Relaxed structures from a DFT study of In on Pt's site at the 1/2⟨110⟩ 60° dislocation in Pt (Fm-3m)

They can include metastable forms and reference structures, such as a clean host or a free molecule. Learned potentials proposed many of the starting structures, and made any amorphous part.

The defect in the dipole's cell (InPt629), relaxed in PBEsol with the first 420 atoms held:
630
Lattice="42.2779 0 -0.6929 1.1936 27.1104 0.6847 0 0 8.3149" pbc="T T T"
Pt 19.886 1.14 -0.294
Pt 26.504 3.087 -0.287
Pt 40.86 10.074 -0.264
Pt 42.398 12.442 -0.335
Pt 14.929 1.365 -0.198
Pt 28.166 5.28 -0.194
Pt 23.306 5.441 -0.23
Pt 25.012 7.633 -0.173
Pt 39.349 7.726 -0.17
Pt 31.406 2.979 -0.138
Pt 41.211 3.319 -0.053
Pt 33.006 5.25 -0.098
Pt 37.839 5.403 -0.083
Pt 29.799 7.508 -0.136
Pt 34.577 7.553 -0.115
Pt 39.685 1.034 0.012
Pt 36.293 3.096 -0.031
Pt 6.497 8.136 0.16
Pt 19.104 19.406 0.208
Pt 3.283 10.302 0.276
Pt 1.832 7.935 0.397
Pt 19.376 26.111 0.375
Pt 3.902 3.552 0.641
Pt 0.425 5.613 0.55
Pt 2.385 1.282 0.67
Pt 5.384 5.79 0.67
Pt 7.409 1.505 0.841
Pt 42.799 23.824 0.782
Pt 22.359 1.022 1.047
Pt 17.409 1.259 1.143
Pt 24.053 3.176 1.091
Pt 40.049 12.33 1.115
Pt 41.607 14.702 1.062
Pt 12.444 1.446 1.191
Pt 19.124 3.394 1.151
Pt 9.064 3.68 1.159
Pt 30.59 5.237 1.244
Pt 25.738 5.352 1.16
Pt 20.866 5.542 1.173
Pt 15.929 5.752 1.247
Pt 27.405 7.556 1.227
Pt 22.625 7.728 1.214
Pt 41.734 7.829 1.162
Pt 38.498 9.97 1.181
Pt 33.849 3.011 1.324
Pt 14.135 3.605 1.255
Pt 35.419 5.313 1.308
Pt 40.266 5.507 1.277
Pt 10.762 5.854 1.346
Pt 32.19 7.507 1.269
Pt 36.963 7.631 1.253
Pt 17.899 7.949 1.26
Pt 13.284 8.148 1.343
Pt 24.306 9.941 1.27
Pt 19.616 10.17 1.302
Pt 37.2 0.908 1.405
Pt 42.171 1.156 1.377
Pt 38.747 3.204 1.353
Pt 8.763 8.133 1.436
Pt 14.958 10.408 1.369
Pt 21.236 12.392 1.36
Pt 16.558 12.638 1.411
Pt 2.049 26.11 1.411
Pt 7.009 26.345 1.436
Pt 10.299 10.499 1.458
Pt 11.866 12.784 1.473
Pt 18.149 14.861 1.467
Pt 13.451 15.044 1.499
Pt 8.742 15.061 1.545
Pt 15.062 17.283 1.539
Pt 10.327 17.362 1.539
Pt 7.154 19.589 1.536
Pt 3.893 21.74 1.505
Pt 8.726 21.892 1.52
Pt 5.439 24.047 1.453
Pt 5.625 10.413 1.583
Pt 7.17 12.741 1.56
Pt 4.032 14.919 1.631
Pt 5.595 17.263 1.58
Pt 2.381 19.417 1.591
Pt 16.719 19.502 1.596
Pt 11.931 19.631 1.558
Pt 13.566 21.857 1.617
Pt 10.327 24.161 1.561
Pt 4.186 8.041 1.68
Pt 0.937 10.184 1.742
Pt 2.468 12.557 1.679
Pt 0.869 17.07 1.684
Pt 18.426 21.693 1.653
Pt 20.14 23.853 1.695
Pt 15.229 24.049 1.711
Pt 21.849 25.993 1.715
Pt 11.971 26.372 1.709
Pt 16.908 26.219 1.792
Pt 2.878 5.714 1.933
Pt 1.406 3.435 2.005
Pt 4.893 1.414 2.082
Pt 41.839 25.987 2.124
Pt 6.46 3.672 2.175
Pt 42.273 19.314 2.337
Pt 42.398 12.442 2.437
Pt 19.886 1.14 2.478
Pt 9.943 1.492 2.474
Pt 26.504 3.087 2.484
Pt 21.594 3.28 2.498
Pt 23.306 5.441 2.541
Pt 40.859 10.074 2.507
Pt 14.929 1.365 2.573
Pt 31.406 2.979 2.634
Pt 16.637 3.508 2.587
Pt 28.166 5.28 2.577
Pt 18.411 5.65 2.59
Pt 8.079 5.824 2.644
Pt 29.799 7.508 2.636
Pt 25.012 7.633 2.599
Pt 39.349 7.726 2.602
Pt 20.252 7.835 2.617
Pt 36.293 3.096 2.741
Pt 41.211 3.319 2.719
Pt 11.615 3.668 2.662
Pt 33.006 5.25 2.674
Pt 37.839 5.403 2.688
Pt 13.394 5.828 2.683
Pt 34.577 7.553 2.657
Pt 15.576 8.061 2.684
Pt 21.955 10.049 2.667
Pt 17.285 10.295 2.717
Pt 39.685 1.034 2.783
Pt 11.017 8.177 2.773
Pt 12.629 10.482 2.798
Pt 18.898 12.518 2.77
Pt 14.214 12.732 2.826
Pt 2.986 23.939 2.84
Pt 4.534 26.236 2.789
Pt 6.497 8.136 2.932
Pt 7.97 10.47 2.898
Pt 9.519 12.784 2.899
Pt 15.803 14.967 2.87
Pt 11.096 15.078 2.904
Pt 17.423 17.193 2.923
Pt 7.96 17.331 2.938
Pt 12.695 17.344 2.923
Pt 4.767 19.512 2.939
Pt 9.541 19.634 2.925
Pt 1.466 21.637 2.916
Pt 6.312 21.83 2.886
Pt 11.142 21.902 2.95
Pt 7.883 24.131 2.87
Pt 9.486 26.403 2.935
Pt 3.283 10.302 3.048
Pt 4.817 12.664 3.001
Pt 6.387 15.004 2.968
Pt 3.231 17.173 3.01
Pt 19.104 19.406 2.98
Pt 14.325 19.58 2.967
Pt 15.994 21.783 3.035
Pt 12.779 24.121 3.044
Pt 1.679 14.814 3.077
Pt 17.681 23.958 3.103
Pt 19.376 26.111 3.147
Pt 1.832 7.935 3.169
Pt 14.443 26.308 3.173
Pt 0.425 5.613 3.322
Pt 2.385 1.282 3.441
Pt 3.902 3.552 3.412
Pt 5.385 5.79 3.442
Pt 7.409 1.505 3.613
Pt 42.799 23.824 3.553
Pt 22.359 1.022 3.818
Pt 41.607 14.702 3.833
Pt 17.409 1.259 3.915
Pt 24.053 3.176 3.863
Pt 19.124 3.394 3.923
Pt 9.064 3.68 3.931
Pt 25.738 5.352 3.931
Pt 20.866 5.543 3.944
Pt 41.734 7.829 3.933
Pt 40.049 12.33 3.886
Pt 12.444 1.446 3.963
Pt 14.135 3.605 4.027
Pt 30.59 5.237 4.016
Pt 40.266 5.507 4.048
Pt 15.929 5.752 4.018
Pt 32.19 7.507 4.04
Pt 27.405 7.556 3.998
Pt 36.963 7.631 4.025
Pt 22.625 7.728 3.986
Pt 17.9 7.949 4.032
Pt 24.306 9.941 4.042
Pt 38.498 9.97 3.953
Pt 42.171 1.156 4.149
Pt 33.849 3.011 4.096
Pt 38.747 3.204 4.125
Pt 35.419 5.313 4.079
Pt 10.763 5.854 4.118
Pt 13.284 8.148 4.114
Pt 19.616 10.17 4.074
Pt 14.958 10.408 4.14
Pt 21.236 12.392 4.132
Pt 37.2 0.908 4.177
Pt 8.763 8.133 4.208
Pt 10.299 10.499 4.23
Pt 16.558 12.638 4.183
Pt 11.866 12.784 4.245
Pt 18.149 14.861 4.239
Pt 5.439 24.047 4.225
Pt 2.049 26.11 4.182
Pt 7.009 26.345 4.208
Pt 7.17 12.741 4.331
Pt 13.451 15.044 4.271
Pt 8.742 15.061 4.316
Pt 15.062 17.283 4.311
Pt 10.327 17.362 4.311
Pt 7.153 19.589 4.308
Pt 11.931 19.631 4.33
Pt 3.893 21.74 4.277
Pt 8.726 21.892 4.292
Pt 10.327 24.161 4.332
Pt 5.625 10.413 4.355
Pt 2.468 12.557 4.45
Pt 4.032 14.919 4.403
Pt 5.595 17.263 4.352
Pt 2.381 19.417 4.362
Pt 16.719 19.502 4.367
Pt 18.426 21.693 4.425
Pt 13.566 21.857 4.389
Pt 4.186 8.041 4.452
Pt 0.937 10.184 4.514
Pt 0.869 17.07 4.456
Pt 20.14 23.853 4.467
Pt 15.229 24.049 4.482
Pt 21.849 25.992 4.487
Pt 11.971 26.372 4.48
Pt 16.908 26.219 4.564
Pt 2.878 5.714 4.705
Pt 1.406 3.435 4.777
Pt 4.894 1.414 4.854
Pt 6.46 3.672 4.947
Pt 41.839 25.987 4.895
Pt 42.273 19.314 5.109
Pt 19.886 1.14 5.25
Pt 9.943 1.492 5.246
Pt 42.398 12.442 5.208
Pt 14.929 1.365 5.345
Pt 26.504 3.087 5.256
Pt 21.594 3.28 5.27
Pt 28.166 5.28 5.349
Pt 23.306 5.441 5.313
Pt 40.859 10.074 5.279
Pt 31.406 2.979 5.406
Pt 16.638 3.508 5.359
Pt 11.615 3.668 5.433
Pt 33.006 5.25 5.445
Pt 18.412 5.65 5.362
Pt 8.079 5.824 5.416
Pt 29.799 7.508 5.408
Pt 25.012 7.633 5.37
Pt 34.577 7.553 5.428
Pt 39.349 7.726 5.373
Pt 20.252 7.835 5.389
Pt 21.955 10.049 5.439
Pt 36.293 3.096 5.513
Pt 41.211 3.319 5.491
Pt 37.839 5.403 5.46
Pt 13.394 5.828 5.455
Pt 15.576 8.061 5.456
Pt 11.017 8.177 5.545
Pt 17.285 10.295 5.489
Pt 18.898 12.518 5.542
Pt 39.685 1.034 5.555
Pt 12.629 10.482 5.569
Pt 14.214 12.732 5.597
Pt 15.803 14.967 5.641
Pt 2.986 23.939 5.612
Pt 7.883 24.131 5.642
Pt 4.534 26.236 5.56
Pt 6.497 8.136 5.703
Pt 7.97 10.47 5.67
Pt 9.519 12.784 5.67
Pt 6.387 15.004 5.739
Pt 11.096 15.078 5.675
Pt 17.423 17.193 5.695
Pt 7.96 17.331 5.71
Pt 12.695 17.344 5.695
Pt 4.767 19.512 5.711
Pt 9.541 19.634 5.697
Pt 14.325 19.58 5.739
Pt 1.465 21.637 5.688
Pt 6.312 21.83 5.658
Pt 11.142 21.902 5.722
Pt 9.486 26.403 5.706
Pt 3.283 10.302 5.819
Pt 4.817 12.664 5.772
Pt 1.679 14.814 5.848
Pt 3.231 17.173 5.782
Pt 19.104 19.406 5.751
Pt 15.994 21.783 5.807
Pt 12.779 24.121 5.815
Pt 1.832 7.935 5.94
Pt 17.68 23.958 5.875
Pt 19.376 26.111 5.919
Pt 14.443 26.308 5.944
Pt 0.425 5.613 6.093
Pt 2.385 1.282 6.213
Pt 3.902 3.552 6.184
Pt 5.385 5.79 6.213
Pt 42.799 23.824 6.325
Pt 7.409 1.505 6.384
Pt 22.359 1.022 6.59
Pt 24.053 3.176 6.634
Pt 41.607 14.702 6.605
Pt 17.409 1.259 6.687
Pt 12.444 1.446 6.735
Pt 19.124 3.394 6.695
Pt 9.064 3.68 6.702
Pt 25.738 5.352 6.703
Pt 20.866 5.543 6.716
Pt 41.734 7.829 6.705
Pt 38.498 9.97 6.725
Pt 40.049 12.33 6.658
Pt 14.135 3.605 6.798
Pt 30.59 5.237 6.788
Pt 40.266 5.507 6.82
Pt 15.929 5.752 6.79
Pt 32.19 7.507 6.812
Pt 27.405 7.556 6.77
Pt 36.963 7.631 6.797
Pt 22.625 7.728 6.758
Pt 17.9 7.949 6.803
Pt 24.306 9.941 6.814
Pt 19.616 10.17 6.846
Pt 37.2 0.908 6.948
Pt 42.171 1.156 6.921
Pt 33.849 3.011 6.867
Pt 38.747 3.204 6.897
Pt 35.419 5.313 6.851
Pt 10.762 5.854 6.889
Pt 13.284 8.148 6.886
Pt 14.958 10.408 6.912
Pt 21.236 12.392 6.904
Pt 8.763 8.133 6.98
Pt 10.299 10.499 7.002
Pt 16.558 12.638 6.954
Pt 11.866 12.784 7.017
Pt 18.149 14.861 7.011
Pt 13.451 15.044 7.042
Pt 3.893 21.74 7.048
Pt 5.439 24.047 6.996
Pt 2.049 26.11 6.954
Pt 7.009 26.345 6.979
Pt 5.625 10.413 7.126
Pt 7.17 12.741 7.103
Pt 8.742 15.061 7.088
Pt 5.595 17.263 7.123
Pt 15.062 17.283 7.083
Pt 10.327 17.362 7.083
Pt 2.381 19.417 7.134
Pt 16.719 19.502 7.139
Pt 7.153 19.589 7.08
Pt 11.931 19.631 7.101
Pt 8.726 21.892 7.063
Pt 10.327 24.161 7.104
Pt 4.186 8.041 7.224
Pt 2.468 12.557 7.222
Pt 4.032 14.919 7.174
Pt 0.869 17.07 7.227
Pt 18.426 21.693 7.196
Pt 13.566 21.857 7.16
Pt 20.14 23.853 7.239
Pt 0.937 10.184 7.286
Pt 15.229 24.049 7.254
Pt 21.849 25.992 7.259
Pt 16.908 26.219 7.336
Pt 11.971 26.372 7.252
Pt 1.406 3.435 7.549
Pt 2.878 5.714 7.477
Pt 4.893 1.414 7.625
Pt 6.46 3.672 7.718
Pt 41.839 25.987 7.667
Pt 42.273 19.314 7.88
Pt 9.943 1.492 8.018
Pt 21.594 3.28 8.042
Pt 16.637 3.508 8.131
Pt 18.411 5.65 8.134
Pt 11.615 3.668 8.205
Pt 8.079 5.824 8.187
Pt 13.393 5.828 8.227
Pt 20.252 7.835 8.16
Pt 15.576 8.061 8.227
Pt 21.955 10.049 8.211
Pt 11.017 8.177 8.317
Pt 17.285 10.295 8.261
Pt 12.629 10.482 8.341
Pt 18.898 12.518 8.314
Pt 4.533 26.236 8.332
Pt 7.97 10.47 8.442
Pt 14.214 12.732 8.369
Pt 9.519 12.784 8.442
Pt 15.803 14.967 8.413
Pt 11.096 15.078 8.447
Pt 6.312 21.83 8.429
Pt 2.986 23.939 8.384
Pt 7.883 24.131 8.414
Pt 4.817 12.664 8.544
Pt 6.387 15.004 8.511
Pt 17.423 17.193 8.467
Pt 7.96 17.331 8.482
Pt 12.695 17.344 8.467
Pt 4.767 19.512 8.483
Pt 9.541 19.634 8.468
Pt 14.325 19.58 8.511
Pt 1.465 21.637 8.46
Pt 11.142 21.902 8.493
Pt 9.485 26.403 8.478
Pt 1.679 14.814 8.62
Pt 3.231 17.173 8.554
Pt 15.994 21.783 8.578
Pt 17.68 23.958 8.647
Pt 12.779 24.121 8.587
Pt 14.443 26.308 8.716
Pt 24.826 0.913 -0.367
Pt 29.763 0.768 -0.277
Pt 39.259 14.587 -0.26
Pt 36.134 9.88 -0.161
Pt 37.696 12.226 -0.212
Pt 26.668 9.848 -0.117
Pt 31.403 9.779 -0.119
Pt 28.279 12.091 -0.079
Pt 32.986 12.082 -0.128
Pt 29.863 14.363 -0.055
Pt 34.554 14.404 -0.141
Pt 34.73 0.805 -0.012
Pt 23.577 12.269 -0.046
Pt 25.167 14.489 0.006
Pt 26.756 16.717 0.049
Pt 31.424 16.654 -0.042
Pt 32.947 19.006 -0.018
Pt 20.489 14.737 0.059
Pt 22.102 16.958 0.117
Pt 28.379 18.975 0.101
Pt 31.12 21.331 0.123
Pt 23.803 19.183 0.162
Pt 25.829 21.38 0.177
Pt 27.621 23.525 0.167
Pt 29.296 25.692 0.239
Pt 20.869 21.594 0.25
Pt 32.728 23.501 0.296
Pt 22.616 23.739 0.27
Pt 24.328 25.872 0.277
Pt 34.349 25.658 0.593
Pt 36.35 21.351 0.753
Pt 37.838 23.591 0.78
Pt 39.353 25.863 0.752
Pt 41.308 21.529 0.869
Pt 27.289 0.827 1.027
Pt 39.897 19.207 1.016
Pt 38.444 16.842 1.138
Pt 28.954 3.016 1.154
Pt 35.341 12.137 1.223
Pt 36.908 14.48 1.19
Pt 32.248 0.743 1.266
Pt 29.035 9.794 1.27
Pt 33.769 9.808 1.252
Pt 30.632 12.06 1.286
Pt 25.926 12.164 1.321
Pt 32.211 14.341 1.296
Pt 33.752 16.671 1.289
Pt 35.234 19.004 1.252
Pt 27.514 14.401 1.363
Pt 22.828 14.61 1.42
Pt 29.091 16.654 1.394
Pt 30.666 18.972 1.421
Pt 24.428 16.83 1.473
Pt 19.767 17.081 1.525
Pt 26.095 19.069 1.528
Pt 28.38 21.304 1.506
Pt 30.124 23.485 1.547
Pt 21.463 19.298 1.578
Pt 33.669 21.319 1.585
Pt 23.323 21.486 1.605
Pt 25.104 23.622 1.603
Pt 26.807 25.764 1.622
Pt 31.795 25.655 1.742
Pt 35.282 23.477 2.027
Pt 36.846 25.733 2.112
Pt 40.328 23.708 2.186
Pt 38.857 21.429 2.255
Pt 24.826 0.912 2.405
Pt 40.791 16.959 2.446
Pt 29.759 0.767 2.495
Pt 39.259 14.587 2.512
Pt 37.548 19.1 2.495
Pt 36.134 9.879 2.612
Pt 32.989 12.066 2.646
Pt 37.696 12.225 2.56
Pt 34.557 14.398 2.631
Pt 36.101 16.728 2.604
Pt 31.402 9.774 2.653
Pt 26.667 9.852 2.654
Pt 28.279 12.094 2.692
Pt 23.578 12.269 2.725
Pt 29.864 14.355 2.716
Pt 31.425 16.642 2.729
Pt 34.724 0.8 2.758
Pt 25.168 14.491 2.778
Pt 20.488 14.737 2.831
Pt 26.756 16.721 2.823
Pt 32.937 19.007 2.751
Pt 22.1 16.955 2.889
Pt 28.402 18.983 2.853
Pt 23.79 19.181 2.937
Pt 30.99 21.29 2.852
Pt 25.81 21.385 2.95
Pt 27.602 23.52 2.94
Pt 20.865 21.594 3.022
Pt 22.613 23.739 3.042
Pt 29.283 25.692 3.015
Pt 24.327 25.871 3.049
Pt 32.675 23.466 3.07
Pt 34.326 25.643 3.362
Pt 36.36 21.351 3.523
Pt 37.839 23.593 3.549
Pt 39.352 25.864 3.522
Pt 41.308 21.529 3.641
Pt 27.289 0.826 3.8
Pt 39.895 19.207 3.787
Pt 28.953 3.017 3.925
Pt 38.444 16.841 3.911
Pt 32.248 0.742 4.037
Pt 29.035 9.794 4.042
Pt 33.769 9.809 4.026
Pt 35.342 12.138 3.996
Pt 36.908 14.48 3.962
Pt 35.236 19.002 4.002
Pt 30.633 12.061 4.058
Pt 25.926 12.164 4.093
Pt 32.212 14.346 4.056
Pt 27.514 14.402 4.135
Pt 33.753 16.674 4.06
Pt 22.827 14.61 4.192
Pt 29.092 16.656 4.164
Pt 24.428 16.831 4.246
Pt 30.669 18.971 4.188
Pt 19.768 17.081 4.297
Pt 26.1 19.069 4.275
Pt 21.464 19.299 4.35
Pt 28.382 21.303 4.286
Pt 33.718 21.323 4.347
Pt 30.117 23.48 4.32
Pt 23.324 21.486 4.379
Pt 25.104 23.621 4.379
Pt 26.807 25.764 4.397
Pt 31.793 25.652 4.511
Pt 35.305 23.489 4.795
Pt 36.856 25.739 4.881
Pt 38.859 21.426 5.027
Pt 40.33 23.707 4.957
Pt 24.826 0.913 5.176
Pt 40.791 16.959 5.218
Pt 29.762 0.768 5.266
Pt 37.696 12.226 5.332
Pt 39.259 14.587 5.284
Pt 37.541 19.1 5.269
Pt 26.668 9.849 5.425
Pt 31.403 9.779 5.425
Pt 36.134 9.88 5.384
Pt 32.986 12.083 5.419
Pt 34.554 14.405 5.402
Pt 36.1 16.732 5.376
Pt 34.732 0.806 5.53
Pt 28.28 12.093 5.463
Pt 23.576 12.268 5.496
Pt 29.864 14.363 5.487
Pt 25.166 14.488 5.55
Pt 31.425 16.654 5.5
Pt 32.949 19.007 5.511
Pt 20.489 14.738 5.603
Pt 26.758 16.716 5.595
Pt 28.387 18.972 5.614
Pt 31.159 21.333 5.571
Pt 22.102 16.959 5.661
Pt 23.804 19.184 5.711
Pt 25.831 21.38 5.721
Pt 27.618 23.523 5.715
Pt 20.869 21.595 5.795
Pt 32.736 23.503 5.847
Pt 22.616 23.74 5.815
Pt 29.297 25.688 5.791
Pt 24.329 25.872 5.821
Pt 34.353 25.661 6.135
Pt 36.362 21.347 6.296
Pt 37.845 23.592 6.322
Pt 39.357 25.864 6.294
Pt 41.308 21.529 6.413
Pt 27.291 0.828 6.571
Pt 39.897 19.207 6.559
Pt 28.954 3.017 6.697
Pt 36.907 14.481 6.733
Pt 38.443 16.842 6.683
Pt 32.253 0.746 6.809
Pt 29.035 9.795 6.813
Pt 33.769 9.813 6.797
Pt 30.632 12.068 6.83
Pt 35.341 12.141 6.767
Pt 32.206 14.369 6.834
Pt 33.754 16.679 6.833
Pt 35.22 19.004 6.787
Pt 25.923 12.155 6.865
Pt 27.507 14.384 6.906
Pt 29.09 16.654 6.938
Pt 22.827 14.61 6.963
Pt 24.431 16.832 7.016
In 30.648 19.049 6.962
Pt 19.768 17.081 7.068
Pt 26.118 19.068 7.056
Pt 21.466 19.301 7.121
Pt 28.407 21.31 7.054
Pt 33.702 21.323 7.124
Pt 23.335 21.488 7.149
Pt 30.16 23.463 7.086
Pt 25.114 23.622 7.148
Pt 26.811 25.766 7.167
Pt 31.803 25.66 7.282
Pt 35.309 23.486 7.566
Pt 40.33 23.707 7.73
Pt 36.859 25.738 7.655
Pt 38.858 21.427 7.8
Pt 40.791 16.959 7.989
Pt 37.54 19.103 8.038
Pt 36.1 16.733 8.148
